Relaxed structures from a DFT study of CoCp2 adsorbed on a free monolayer of WS2

They can include metastable forms and reference structures, such as a clean host or a free molecule. Learned potentials proposed many of the starting structures, and made any amorphous part.

A slab (C10CoH10S32W16, net moment 1 μB), relaxed in r2SCAN+rVV10 with the first atom held:
69
Lattice="12.6823 0 0 -6.3411 10.9832 0 0 0 24" pbc="T T F"
S 1.585 0.915 5
S 4.756 0.915 5
S 7.928 0.916 4.998
S 11.097 0.916 4.999
S 0 3.661 5
S 3.17 3.661 5
S 6.341 3.661 4.998
S 9.512 3.66 4.999
S -1.586 6.406 4.999
S 1.585 6.406 5
S 4.754 6.406 4.999
S 7.927 6.406 4.999
S -3.171 9.152 5
S 0 9.152 4.999
S 3.17 9.152 4.998
S 6.341 9.153 4.999
W -0.001 1.831 6.561
W 3.17 1.831 6.561
W 6.343 1.831 6.559
W 9.512 1.831 6.561
W -1.586 4.575 6.56
W 1.584 4.576 6.562
W 4.755 4.576 6.561
W 7.926 4.574 6.559
W -3.171 7.322 6.561
W 0 7.321 6.56
W 3.17 7.322 6.561
W 6.339 7.321 6.558
W -4.757 10.068 6.561
W -1.586 10.068 6.56
W 1.587 10.069 6.559
W 4.754 10.069 6.56
S 1.584 0.917 8.121
S 4.758 0.916 8.119
S 7.927 0.915 8.121
S 11.097 0.915 8.122
S -0.001 3.66 8.122
S 3.171 3.661 8.123
S 6.341 3.66 8.121
S 9.512 3.661 8.122
S -1.584 6.404 8.121
S 1.585 6.407 8.123
S 4.755 6.406 8.121
S 7.923 6.405 8.118
S -3.171 9.152 8.122
S 0.002 9.154 8.118
S 3.17 9.153 8.121
S 6.338 9.151 8.118
H -3.477 7.102 10.547
H -5.093 9.922 10.552
H 3.57 0.296 10.665
H -1.135 8.427 10.655
C -2.946 7.365 11.449
C -1.694 8.068 11.506
C -4.599 10.245 11.456
C -3.362 10.973 11.516
Co -3.187 9.139 12.46
C -3.357 7.075 12.773
C -5.056 10.029 12.779
C 3.3 0.194 12.875
C -1.35 8.239 12.865
H 8.416 6.574 13.063
H 6.735 9.494 13.067
H -0.485 8.759 13.244
H 4.186 0.678 13.256
C -2.408 7.676 13.651
C -4.058 10.542 13.659
H -2.459 7.678 14.729
H -4.081 10.492 14.737

A slab (C10CoH10S32W16, net moment 1 μB), relaxed in r2SCAN+rVV10 with the first atom held:
69
Lattice="12.6823 0 0 -6.3411 10.9832 0 0 0 24" pbc="T T F"
S 1.585 0.915 5
S 4.756 0.915 4.999
S 7.926 0.916 5
S 11.096 0.915 5
S 0 3.661 4.999
S 3.172 3.662 4.999
S 6.341 3.662 5
S 9.511 3.661 4.999
S -1.587 6.407 5
S 1.585 6.407 4.999
S 4.756 6.407 4.999
S 7.926 6.407 5
S -3.172 9.152 5
S -0.002 9.152 4.999
S 3.171 9.152 5
S 6.341 9.153 4.999
W -0.001 1.831 6.56
W 3.171 1.832 6.56
W 6.339 1.832 6.561
W 9.511 1.832 6.561
W -1.587 4.577 6.56
W 1.587 4.577 6.559
W 4.756 4.577 6.561
W 7.926 4.576 6.561
W -3.172 7.322 6.562
W -0.001 7.322 6.561
W 3.17 7.321 6.56
W 6.34 7.322 6.561
W -4.757 10.067 6.561
W -1.586 10.068 6.561
W 1.583 10.068 6.559
W 4.756 10.067 6.561
S 1.586 0.917 8.119
S 4.755 0.916 8.122
S 7.923 0.914 8.12
S 11.097 0.915 8.122
S 0.002 3.663 8.118
S 3.171 3.662 8.122
S 6.341 3.662 8.123
S 9.51 3.663 8.122
S -1.586 6.407 8.123
S 1.585 6.407 8.121
S 4.755 6.407 8.123
S 7.925 6.407 8.123
S -3.171 9.153 8.123
S -0.001 9.152 8.122
S 3.167 9.151 8.119
S 6.341 9.15 8.122
H 9.183 1.738 10.578
H 4.454 9.831 10.567
H 0.47 0.14 10.668
H -1.147 3.041 10.653
C 9.708 2.06 11.464
C 10.941 2.744 11.504
C 5 10.098 11.459
C 6.235 10.776 11.512
Co 11.112 0.913 12.479
C 9.302 1.807 12.817
C 4.557 9.887 12.808
C 0.216 0.005 12.894
C -1.378 2.909 12.882
H 8.409 1.28 13.114
H 3.63 9.412 13.094
H -0.471 3.374 13.238
H 1.091 0.522 13.26
C 10.257 2.391 13.692
C 5.553 10.378 13.694
H 10.239 2.361 14.77
H 5.508 10.375 14.771

A slab (C10CoH10S32W16, net moment 1 μB), relaxed in r2SCAN+rVV10 with the first atom held:
69
Lattice="12.6823 0 0 -6.3411 10.9832 0 0 0 24" pbc="T T F"
S 1.585 0.915 5
S 4.756 0.915 5.001
S 7.926 0.915 5.001
S 11.096 0.915 5.001
S -0.002 3.66 5
S 3.171 3.66 5.001
S 6.34 3.661 5.001
S 9.511 3.66 5.002
S -1.586 6.407 5
S 1.584 6.408 5.001
S 4.755 6.406 5.002
S 7.926 6.407 5.001
S -3.17 9.153 5
S -0.001 9.153 5.001
S 3.17 9.152 5.001
S 6.341 9.152 5.001
W -0.001 1.83 6.562
W 3.17 1.829 6.561
W 6.34 1.83 6.562
W 9.511 1.83 6.563
W -1.586 4.576 6.562
W 1.583 4.575 6.56
W 4.755 4.576 6.563
W 7.926 4.576 6.562
W -3.17 7.323 6.561
W -0.002 7.323 6.561
W 3.169 7.323 6.563
W 6.34 7.322 6.561
W -4.755 10.069 6.561
W -1.585 10.068 6.563
W 1.584 10.068 6.562
W 4.755 10.069 6.562
S 1.585 0.915 8.123
S 4.756 0.915 8.124
S 7.926 0.915 8.124
S 11.097 0.915 8.124
S -0.001 3.66 8.122
S 3.167 3.659 8.12
S 6.342 3.659 8.123
S 9.511 3.661 8.124
S -1.586 6.407 8.123
S 1.581 6.405 8.12
S 4.755 6.407 8.124
S 7.928 6.408 8.12
S -3.17 9.153 8.123
S 0 9.153 8.124
S 3.169 9.155 8.122
S 6.343 9.154 8.12
H 4.459 4.35 10.532
H 2.802 7.22 10.543
H 6.77 5.726 10.662
H 5.152 8.529 10.67
C 4.983 4.617 11.436
C 3.299 7.537 11.447
C 6.208 5.359 11.509
C 4.555 8.224 11.517
Co 4.73 6.413 12.456
C 4.554 4.367 12.756
C 2.873 7.284 12.767
C 6.571 5.503 12.876
C 4.867 8.459 12.884
H 3.642 3.869 13.046
H 1.986 6.743 13.058
H 7.437 6.022 13.254
H 5.753 8.946 13.26
C 5.517 4.948 13.649
C 3.862 7.822 13.659
H 5.457 4.942 14.727
H 3.831 7.768 14.736

A slab (C10CoH10S32W16, net moment 1 μB), relaxed in r2SCAN+rVV10 with the first atom held:
69
Lattice="12.6823 0 0 -6.3411 10.9832 0 0 0 24" pbc="T T F"
S 1.585 0.915 5
S 4.755 0.915 4.999
S 7.927 0.915 4.999
S 11.097 0.915 4.999
S 0 3.661 4.999
S 3.17 3.661 4.998
S 6.341 3.662 4.999
S 9.511 3.661 5
S -1.585 6.407 4.999
S 1.587 6.408 4.998
S 4.755 6.408 4.999
S 7.926 6.407 4.998
S -3.171 9.153 5
S 0 9.153 4.999
S 3.171 9.153 4.999
S 6.341 9.153 4.999
W -0.001 1.83 6.56
W 3.17 1.831 6.561
W 6.339 1.83 6.558
W 9.512 1.83 6.561
W -1.586 4.577 6.559
W 1.587 4.578 6.559
W 4.754 4.578 6.559
W 7.926 4.578 6.56
W -3.172 7.323 6.56
W 0.002 7.323 6.559
W 3.171 7.323 6.561
W 6.341 7.323 6.56
W -4.757 10.068 6.562
W -1.586 10.068 6.561
W 1.585 10.066 6.56
W 4.755 10.068 6.56
S 1.585 0.916 8.122
S 4.755 0.915 8.121
S 7.924 0.914 8.119
S 11.098 0.913 8.121
S 0.002 3.663 8.118
S 3.17 3.662 8.121
S 6.338 3.66 8.118
S 9.511 3.662 8.122
S -1.583 6.408 8.118
S 1.586 6.408 8.121
S 4.756 6.407 8.122
S 7.924 6.409 8.12
S -3.171 9.152 8.123
S 0 9.152 8.121
S 3.171 9.153 8.122
S 6.34 9.153 8.122
H 9.233 1.617 10.56
H 7.527 4.468 10.58
H -1.138 2.989 10.663
H -2.836 5.828 10.652
C 9.77 1.9 11.452
C 10.98 2.622 11.507
C 8.045 4.804 11.466
C 9.262 5.514 11.504
Co 9.489 3.693 12.477
C 9.333 1.681 12.8
C 7.656 4.532 12.819
C -1.379 2.836 12.89
C -3.06 5.697 12.882
H 8.421 1.18 13.088
H 6.78 3.978 13.119
H -2.166 6.188 13.235
H -0.518 3.376 13.255
C 10.318 2.199 13.688
C 8.596 5.146 13.694
H 10.273 2.192 14.765
H 8.581 5.114 14.771

A slab (C10CoH10S32W16, net moment 1 μB), relaxed in r2SCAN+rVV10 with the first atom held:
69
Lattice="12.6823 0 0 -6.3411 10.9832 0 0 0 24" pbc="T T F"
S 1.585 0.915 5
S 4.754 0.916 5.003
S 7.925 0.916 5.001
S 11.095 0.915 5.001
S 0.001 3.66 4.995
S 3.17 3.66 5.003
S 6.339 3.66 5.003
S 9.509 3.659 4.997
S -1.585 6.407 4.989
S 1.585 6.405 4.998
S 4.755 6.405 5.001
S 7.922 6.406 4.996
S -3.172 9.155 4.994
S -0.002 9.155 4.998
S 3.169 9.152 5.001
S 6.339 9.152 5.001
W -0.001 1.832 6.561
W 3.168 1.829 6.565
W 6.341 1.829 6.565
W 9.51 1.83 6.563
W -1.585 4.576 6.554
W 1.581 4.576 6.563
W 4.755 4.577 6.565
W 7.927 4.578 6.561
W -3.172 7.323 6.553
W -0.002 7.322 6.558
W 3.169 7.32 6.562
W 6.34 7.321 6.562
W -4.755 10.067 6.561
W -1.589 10.065 6.562
W 1.583 10.069 6.562
W 4.754 10.068 6.563
S 1.583 0.914 8.126
S 4.753 0.912 8.127
S 7.926 0.915 8.127
S 11.096 0.916 8.125
S -0.006 3.664 8.125
S 3.167 3.661 8.127
S 6.342 3.662 8.126
S 9.515 3.664 8.123
S -1.587 6.407 8.113
S 1.58 6.407 8.124
S 4.755 6.407 8.127
S 7.93 6.409 8.123
S -3.172 9.146 8.124
S -0.002 9.15 8.124
S 3.168 9.151 8.125
S 6.341 9.152 8.125
H -1.744 8.885 11.143
H 0.166 4.952 11.221
C -0.584 5.727 11.208
C -0.344 7.133 11.198
H 0.626 7.606 11.158
C -1.603 7.816 11.169
C -1.983 5.546 11.327
C -2.615 6.839 11.281
H -3.677 7.023 11.334
H -2.497 4.6 11.409
Co -1.353 6.685 12.922
H 0.794 7.689 14.411
C -0.186 7.246 14.507
H -1.535 9.04 14.515
H 0.265 5.057 14.624
C -0.46 5.854 14.64
C -2.462 7.021 14.647
C -1.423 7.969 14.578
H -2.41 4.777 14.695
C -1.868 5.709 14.66
H -3.52 7.231 14.658

A slab (C10CoH10S32W16, net moment 1 μB), relaxed in r2SCAN+rVV10 with the first atom held:
69
Lattice="12.6823 0 0 -6.3411 10.9832 0 0 0 24" pbc="T T F"
S 1.585 0.915 5
S 4.753 0.918 5.001
S 7.924 0.918 5
S 11.094 0.915 5
S -0.002 3.661 4.997
S 3.169 3.662 5.001
S 6.338 3.663 5.003
S 9.508 3.661 5
S -1.588 6.408 4.998
S 1.584 6.408 4.999
S 4.755 6.408 5.002
S 7.923 6.408 5.002
S -3.174 9.154 5
S -0.002 9.156 4.998
S 3.17 9.154 5.001
S 6.339 9.153 5.002
W -0.002 1.829 6.559
W 3.168 1.832 6.563
W 6.339 1.832 6.563
W 9.51 1.831 6.562
W -1.588 4.577 6.558
W 1.583 4.577 6.559
W 4.753 4.578 6.564
W 7.924 4.578 6.563
W -3.174 7.324 6.56
W -0.002 7.324 6.558
W 3.169 7.324 6.561
W 6.339 7.324 6.564
W -4.759 10.069 6.563
W -1.589 10.07 6.559
W 1.583 10.07 6.56
W 4.753 10.069 6.563
S 1.582 0.917 8.123
S 4.753 0.916 8.123
S 7.925 0.916 8.123
S 11.096 0.917 8.123
S -0.003 3.658 8.115
S 3.167 3.662 8.124
S 6.339 3.662 8.124
S 9.51 3.662 8.123
S -1.587 6.408 8.117
S 1.582 6.409 8.119
S 4.753 6.409 8.125
S 7.925 6.408 8.124
S -3.172 9.154 8.122
S -0.003 9.157 8.116
S 3.167 9.154 8.123
S 6.339 9.154 8.125
H -1.538 4.725 10.592
H 1.154 4.796 10.663
H 1.104 8.047 10.708
H -1.587 8.057 10.652
C -0.931 4.696 11.484
C 0.505 4.741 11.524
C -0.977 8.072 11.542
C 0.459 8.058 11.574
Co -0.255 6.375 12.505
C -1.4 4.663 12.813
C 0.919 4.68 12.879
C -1.439 8.047 12.874
C 0.88 8.085 12.928
H -2.432 4.666 13.126
H 1.937 4.708 13.235
H -2.469 8.009 13.192
H 1.9 8.07 13.278
C -0.257 4.703 13.679
C -0.29 8.007 13.733
H -0.287 4.718 14.758
H -0.313 7.957 14.811

A slab (C10CoH10S32W16, net moment 1 μB), relaxed in r2SCAN+rVV10 with the first atom held:
69
Lattice="12.6823 0 0 -6.3411 10.9832 0 0 0 24" pbc="T T F"
S 1.585 0.915 5
S 4.755 0.915 4.999
S 7.927 0.915 5
S 11.097 0.915 4.999
S 0 3.661 4.999
S 3.171 3.661 4.999
S 6.341 3.662 5
S 9.511 3.661 5
S -1.585 6.408 4.999
S 1.587 6.408 4.998
S 4.756 6.408 4.999
S 7.927 6.407 4.999
S -3.171 9.153 5
S 0 9.153 4.998
S 3.171 9.153 4.999
S 6.342 9.153 5
W 0 1.83 6.56
W 3.17 1.831 6.561
W 6.34 1.83 6.559
W 9.513 1.83 6.561
W -1.585 4.577 6.559
W 1.587 4.578 6.559
W 4.755 4.578 6.56
W 7.926 4.578 6.561
W -3.171 7.323 6.56
W 0.002 7.323 6.559
W 3.171 7.323 6.561
W 6.341 7.323 6.56
W -4.756 10.068 6.562
W -1.586 10.068 6.561
W 1.586 10.067 6.56
W 4.756 10.068 6.56
S 1.585 0.916 8.123
S 4.755 0.915 8.121
S 7.924 0.914 8.119
S 11.098 0.913 8.121
S 0.002 3.663 8.118
S 3.171 3.662 8.121
S 6.339 3.66 8.119
S 9.512 3.662 8.122
S -1.583 6.409 8.118
S 1.586 6.408 8.121
S 4.757 6.408 8.122
S 7.926 6.409 8.121
S -3.17 9.153 8.123
S 0.001 9.153 8.121
S 3.171 9.153 8.122
S 6.341 9.153 8.122
H 9.223 1.62 10.565
H 7.603 4.458 10.572
H -1.099 2.906 10.664
H -2.761 5.821 10.656
C 9.766 1.889 11.458
C 11.011 2.556 11.509
C 8.118 4.787 11.461
C 9.33 5.513 11.504
Co 9.521 3.667 12.475
C 9.332 1.641 12.807
C 7.689 4.548 12.812
C -1.367 2.784 12.885
C -2.994 5.661 12.878
H 8.412 1.153 13.088
H 6.797 4.012 13.1
H -2.095 6.134 13.245
H -0.502 3.311 13.258
C 10.309 2.159 13.687
C 8.639 5.122 13.687
H 10.266 2.158 14.765
H 8.62 5.089 14.765
